1. tetragonal PbCuBaO4 (I4mm), +2.25% isotropic strain within the (100) plane: DFT-PBEsol (remark: doubtful) average in-plane normal stress (+ tensile, − compressive) 3.321 GPa
2. orthorhombic ordered W0.5Mo0.5O3 (Cmcm), -1.5% isotropic strain within the (001) plane: DFT-PBEsol (remark: doubtful) average in-plane normal stress (+ tensile, − compressive) -5.705 GPa
3. tetragonal FeRbF4 (P4/mmm), +3% equibiaxial strain in (001), other strain components zero: DFT (r2SCAN) average in-plane normal stress (+ tensile, − compressive) 4.297 GPa
4. tetragonal ordered Ba0.5Sr0.25Ca0.25TiO3 (I4/mmm), -3% equibiaxial strain in (110), other strain components zero: DFT-PBEsol average in-plane normal stress (+ tensile, − compressive) -15.21 GPa
5. tetragonal ordered Hf0.5Zr0.5SiO4 (I-4m2), +2% equibiaxial strain in (110), other strain components zero: DFT-PBEsol average in-plane normal stress (+ tensile, − compressive) 9.894 GPa
6. monoclinic ordered SnS0.5Te0.5 (Pm), +1.5% isotropic strain within the (010) plane: PET-OMAD-S (machine-learned potential) average in-plane normal stress (+ tensile, − compressive) 0.704 GPa
7. AgInCuSn (Pm), +1.2% biaxial strain in the (001) plane: DFT-PBEsol (remark: doubtful) average in-plane normal stress (+ tensile, − compressive) 1.011 GPa
8. 4H-Ge, +2.25% isotropic strain within the (0001) plane: PBE+rVV10L average in-plane normal stress (+ tensile, − compressive) 2.945 GPa